Simulation summary

With r2SCAN, we obtain for NaCl-type hafnium(IV) carbide a v_F (rms) of 7.65 10⁵ m/s, an unscreened plasma frequency along a of 3.74 eV, a b-axis plasma frequency of 3.74 eV and a plasma frequency for light polarized along c of 3.74 eV.